Calculations on In substituting for one Sc atom at a depth of 0.2 Å in Al/Sc-terminated Al₃Sc(111) (In relaxes off the site) with r2SCAN+rVV10 on rescaled rev-vdW-DF2 geometries (remark: the same calculation in rev-vdW-DF2 missed its lab check on pure metals) yield a ΔE for host + InH₃(g) → host with In in place of one Sc + 3/2 H₂(g) + Sc(s) of -0.51 eV and a segregation energy relative to the equivalent site 4.9 Å below the surface (negative if this site is favored) of -2.10 eV.

Calculations on P in place of one N atom 2.4 Å below the N-terminated ε-TaN(10-11) surface with r2SCAN+rVV10 on rescaled rev-vdW-DF2 geometries (remark: the same calculation in rev-vdW-DF2 missed its lab check on pure metals) yield a substitution energy (P taken from gaseous PH3 minus 3/2 H2, N returned to gaseous NH3 minus 3/2 H2) of 3.07 eV and a segregation energy relative to the equivalent site 4.8 Å below the surface (negative if this site is favored) of -0.20 eV.

With BEEF-vdW on rescaled rev-vdW-DF2 geometries, we obtain for P_Al in CoAl(110) (Al/Co-terminated, site depth 4.1 Å) (remark: the same calculation in rev-vdW-DF2 missed its lab check on pure metals) a ΔE for host + PH₃(g) → host with P in place of one Al + 3/2 H₂(g) + Al(s) of 0.44 eV.

With BEEF-vdW on rescaled rev-vdW-DF2 geometries, we obtain for a single P_Rh defect on a site 2.2 Å under the stepped (211) surface of Rh (remark: the same calculation in rev-vdW-DF2 missed its lab check on pure metals) a ΔE for host + PH₃(g) → host with P in place of one Rh + 3/2 H₂(g) + Rh(s) of -0.71 eV and a segregation energy relative to the equivalent site 4.5 Å below the surface (negative if this site is favored) of -0.47 eV.

Calculations on Ru in place of one Ti atom 1.3 Å below the Al-terminated γ-TiAl(110) surface (indices of the four-atom cell) with BEEF-vdW on rescaled rev-vdW-DF2 geometries (remark: the same calculation in rev-vdW-DF2 missed its lab check on pure metals) yield a substitution energy of Ru for Ti relative to bulk Ru and bulk Ti of -0.49 eV and a segregation energy relative to the equivalent site 4.2 Å below the surface (negative if this site is favored) of -0.46 eV.

Calculations on Cl in place of one Al atom 1.1 Å below the Al-terminated Al3Ti(110) surface (Cl relaxes off the site) with rev-vdW-DF2 (remark: this method missed its lab check on pure metals) yield a formation energy of substitutional Cl on the Al site relative to HCl(g) − 1/2 H₂(g) and Al(s) of 0.71 eV and a segregation energy relative to the equivalent site 4.0 Å below the surface (negative if this site is favored) of -0.67 eV.

Calculations on a single F-for-Ta substitution 0.8 Å under the terminating Si plane of TaSi₂(101̄2) (F relaxes off the site) with RPBE on rescaled rev-vdW-DF2 geometries (remark: the same calculation in rev-vdW-DF2 missed its lab check on pure metals; metastable, as the impurity lies lower away from the site) yield a formation energy of substitutional F on the Ta site relative to HF(g) − 1/2 H₂(g) and Ta(s) of 1.77 eV and a segregation energy relative to the equivalent site 4.2 Å below the surface (negative if this site is favored) of -2.84 eV.

With RPBE on rescaled rev-vdW-DF2 geometries, we obtain for Ru_Mo in MoSi₂(101̄1) (hexagonal, Si termination, site depth 1.2 Å) (remark: the same calculation in rev-vdW-DF2 missed its lab check on pure metals) a substitution energy of Ru for Mo relative to bulk Ru and bulk Mo of -0.37 eV and a segregation energy relative to the equivalent site 4.6 Å below the surface (negative if this site is favored) of -0.51 eV.